Computed values

gas-phase silylation Rh(hfac)(CO)2 + SiH2Cl2 → Rh(SiHCl2)(CO)2 + Hhfac, Hhfac: hexafluoroacetylacetone (enol), hfac: hexafluoroacetylacetonate | ωB97X-D3(BJ) | Rh-Si distance (new bond in the first product): 2.26 Å | Rh-Si Mayer bond order (new bond in the first product): 0.86 | Hirshfeld charge on the Rh in the first product: 0.06 e